gas-phase reaction ZrCp(OMe)3 → ZrCp(OMe)2 + OMe by a collision-limit estimate on r2SCAN-D4//PBE0-D3(BJ) (remark: not checked against measurements) => log10 of an upper bound on the high-pressure rate constant in s⁻¹ at 200 °C -27.1, log10 of an upper bound on the high-pressure rate constant in s⁻¹ at 300 °C -18.9, log10 of an upper bound on the high-pressure rate constant in s⁻¹ at 400 °C -13.2
gas-phase reaction [CaEt2]2 → 2 CaEt2 by a collision-limit estimate on ωB97M(2)//PBE0-D3(BJ) (remark: not checked against measurements) => log10 of an upper bound on the high-pressure rate constant in s⁻¹ at 200 °C -7.4, log10 of an upper bound on the high-pressure rate constant in s⁻¹ at 300 °C -2.7, log10 of an upper bound on the high-pressure rate constant in s⁻¹ at 400 °C 0.6
gas-phase reaction BHBr2 → BHBr + Br by a collision-limit estimate on CCSD(T)//PBE0-D3(BJ) (remark: not checked against measurements) => log10 of an upper bound on the high-pressure rate constant in s⁻¹ at 200 °C -30.3, log10 of an upper bound on the high-pressure rate constant in s⁻¹ at 300 °C -22.1, log10 of an upper bound on the high-pressure rate constant in s⁻¹ at 400 °C -16.3
gas-phase reaction SeH(NCO) → SeH + NCO by a collision-limit estimate on ωB97M-V//PBE0-D3(BJ) (remark: not checked against measurements) => log10 of an upper bound on the high-pressure rate constant in s⁻¹ at 200 °C -9.6, log10 of an upper bound on the high-pressure rate constant in s⁻¹ at 300 °C -5.0, log10 of an upper bound on the high-pressure rate constant in s⁻¹ at 400 °C -1.7
the gas-phase reaction GaCl3(OH2) → GaCl3 + H2O by a collision-limit estimate on r2SCAN-D4//PBE0-D3(BJ) (remark: not checked against measurements) => log10 of an upper bound on the high-pressure rate constant in s⁻¹ at 200 °C 7.5, log10 of an upper bound on the high-pressure rate constant in s⁻¹ at 300 °C 9.1, log10 of an upper bound on the high-pressure rate constant in s⁻¹ at 400 °C 10.1
gas-phase reaction BMe2(Me-amd) → BMe2 + Me-amd, Me-amd: N,N'-dimethylacetamidinato by a collision-limit estimate on r2SCAN-D4//PBE0-D3(BJ) (remark: not checked against measurements) => log10 of an upper bound on the high-pressure rate constant in s⁻¹ at 200 °C -30.8, log10 of an upper bound on the high-pressure rate constant in s⁻¹ at 300 °C -21.9, log10 of an upper bound on the high-pressure rate constant in s⁻¹ at 400 °C -15.6
the gas-phase reaction [GaCl2(NMe2)]2 → 2 GaCl2(NMe2) by a collision-limit estimate on r2SCAN-D4//PBE0-D3(BJ) (remark: not checked against measurements) => log10 of an upper bound on the high-pressure rate constant in s⁻¹ at 200 °C -5.0, log10 of an upper bound on the high-pressure rate constant in s⁻¹ at 300 °C -0.6, log10 of an upper bound on the high-pressure rate constant in s⁻¹ at 400 °C 2.5
gas-phase reaction Ca(acac)2 → Ca(acac) + acac, acac: acetylacetonato by a collision-limit estimate on ωB97M-V//PBE0-D3(BJ) (remark: not checked against measurements) => log10 of an upper bound on the high-pressure rate constant in s⁻¹ at 200 °C -36.9, log10 of an upper bound on the high-pressure rate constant in s⁻¹ at 300 °C -26.9, log10 of an upper bound on the high-pressure rate constant in s⁻¹ at 400 °C -19.8
gas-phase reaction Hf(nPr)(NMe2)3 → Hf(NMe2)3 + nPr by a collision-limit estimate on r2SCAN-D4//PBE0-D3(BJ) (remark: not checked against measurements) => log10 of an upper bound on the high-pressure rate constant in s⁻¹ at 200 °C -11.5, log10 of an upper bound on the high-pressure rate constant in s⁻¹ at 300 °C -6.0, log10 of an upper bound on the high-pressure rate constant in s⁻¹ at 400 °C -2.2
the gas-phase reaction InCl3(py) → InCl3 + pyridine, py: pyridine by a collision-limit estimate on ωB97M-V//PBE0-D3(BJ) (remark: not checked against measurements) => log10 of an upper bound on the high-pressure rate constant in s⁻¹ at 200 °C 2.9, log10 of an upper bound on the high-pressure rate constant in s⁻¹ at 300 °C 5.5, log10 of an upper bound on the high-pressure rate constant in s⁻¹ at 400 °C 7.4
gas-phase reaction Hf(OH)2 → Hf(OH) + OH by a collision-limit estimate on r2SCAN-D4//PBE0-D3(BJ) (remark: not checked against measurements; spin-orbit coupling is treated only roughly) => log10 of an upper bound on the high-pressure rate constant in s⁻¹ at 200 °C -43.0, log10 of an upper bound on the high-pressure rate constant in s⁻¹ at 300 °C -32.4, log10 of an upper bound on the high-pressure rate constant in s⁻¹ at 400 °C -25.0
gas-phase reaction AsCl2(NH2) → AsCl2 + NH2 by a collision-limit estimate on r2SCAN-D4//PBE0-D3(BJ) (remark: not checked against measurements) => log10 of an upper bound on the high-pressure rate constant in s⁻¹ at 200 °C -12.3, log10 of an upper bound on the high-pressure rate constant in s⁻¹ at 300 °C -7.1, log10 of an upper bound on the high-pressure rate constant in s⁻¹ at 400 °C -3.4
the gas-phase reaction HfHCl3 → HfCl3 + H by a collision-limit estimate on PBE0-D3(BJ) (remark: not checked against measurements) => log10 of an upper bound on the high-pressure rate constant in s⁻¹ at 200 °C -17.4, log10 of an upper bound on the high-pressure rate constant in s⁻¹ at 300 °C -11.5, log10 of an upper bound on the high-pressure rate constant in s⁻¹ at 400 °C -7.4
gas-phase reaction PdCl2(cod) → PdCl(cod) + Cl, cod: 1,5-cyclooctadiene by a collision-limit estimate on ωB97M(2)//PBE0-D3(BJ) (remark: not checked against measurements) => log10 of an upper bound on the high-pressure rate constant in s⁻¹ at 200 °C -14.5, log10 of an upper bound on the high-pressure rate constant in s⁻¹ at 300 °C -8.9, log10 of an upper bound on the high-pressure rate constant in s⁻¹ at 400 °C -4.9
gas-phase reaction Mo(SiH3)F5 → MoF5 + SiH3 by a collision-limit estimate on r2SCAN-D4//PBE0-D3(BJ) (remark: not checked against measurements) => log10 of an upper bound on the high-pressure rate constant in s⁻¹ at 200 °C 7.2, log10 of an upper bound on the high-pressure rate constant in s⁻¹ at 300 °C 9.2, log10 of an upper bound on the high-pressure rate constant in s⁻¹ at 400 °C 10.5
the gas-phase reaction BiH2Et → BiH2 + Et by a collision-limit estimate on PBE0-D3(BJ) (remark: not checked against measurements) => log10 of an upper bound on the high-pressure rate constant in s⁻¹ at 200 °C -1.6, log10 of an upper bound on the high-pressure rate constant in s⁻¹ at 300 °C 1.9, log10 of an upper bound on the high-pressure rate constant in s⁻¹ at 400 °C 4.4
gas-phase reaction ZrCl3(NCO) → ZrCl3 + NCO by a collision-limit estimate on PBE0-D3(BJ) (remark: not checked against measurements) => log10 of an upper bound on the high-pressure rate constant in s⁻¹ at 200 °C -34.9, log10 of an upper bound on the high-pressure rate constant in s⁻¹ at 300 °C -25.6, log10 of an upper bound on the high-pressure rate constant in s⁻¹ at 400 °C -19.0
gas-phase reaction ZnF → Zn + F by a collision-limit estimate on CCSD(T)//PBE0-D3(BJ) (remark: not checked against measurements) => log10 of an upper bound on the high-pressure rate constant in s⁻¹ at 200 °C -16.7, log10 of an upper bound on the high-pressure rate constant in s⁻¹ at 300 °C -11.2, log10 of an upper bound on the high-pressure rate constant in s⁻¹ at 400 °C -7.4
the gas-phase reaction PbBr2 → PbBr + Br by a collision-limit estimate on CCSD(T)//PBE0-D3(BJ) (remark: not checked against measurements; spin-orbit coupling is treated only roughly) => log10 of an upper bound on the high-pressure rate constant in s⁻¹ at 200 °C -14.5, log10 of an upper bound on the high-pressure rate constant in s⁻¹ at 300 °C -9.2, log10 of an upper bound on the high-pressure rate constant in s⁻¹ at 400 °C -5.5
gas-phase reaction [Sc(SH)3]2 → 2 Sc(SH)3 by a collision-limit estimate on PBE0-D3(BJ) (remark: not checked against measurements) => log10 of an upper bound on the high-pressure rate constant in s⁻¹ at 200 °C -5.4, log10 of an upper bound on the high-pressure rate constant in s⁻¹ at 300 °C -0.9, log10 of an upper bound on the high-pressure rate constant in s⁻¹ at 400 °C 2.3
gas-phase reaction InEt → In + Et by a collision-limit estimate on PBE0-D3(BJ) (remark: not checked against measurements; spin-orbit coupling is treated only roughly) => log10 of an upper bound on the high-pressure rate constant in s⁻¹ at 200 °C -3.7, log10 of an upper bound on the high-pressure rate constant in s⁻¹ at 300 °C -0.2, log10 of an upper bound on the high-pressure rate constant in s⁻¹ at 400 °C 2.2
gas-phase reaction Si(NMe2)3(OAc) → Si(NMe2)3 + OAc by a collision-limit estimate on PBE0-D3(BJ) (remark: not checked against measurements) => log10 of an upper bound on the high-pressure rate constant in s⁻¹ at 200 °C -33.3, log10 of an upper bound on the high-pressure rate constant in s⁻¹ at 300 °C -23.9, log10 of an upper bound on the high-pressure rate constant in s⁻¹ at 400 °C -17.3
gas-phase reaction Se(SiH3)2 → Se(SiH3) + SiH3 by a collision-limit estimate on ωB97M-V//PBE0-D3(BJ) (remark: not checked against measurements) => log10 of an upper bound on the high-pressure rate constant in s⁻¹ at 200 °C -17.2, log10 of an upper bound on the high-pressure rate constant in s⁻¹ at 300 °C -11.0, log10 of an upper bound on the high-pressure rate constant in s⁻¹ at 400 °C -6.7
gas-phase reaction ZnH(nPr) → ZnH + nPr by a collision-limit estimate on PBE0-D3(BJ) (remark: not checked against measurements) => log10 of an upper bound on the high-pressure rate constant in s⁻¹ at 200 °C -11.8, log10 of an upper bound on the high-pressure rate constant in s⁻¹ at 300 °C -6.6, log10 of an upper bound on the high-pressure rate constant in s⁻¹ at 400 °C -2.9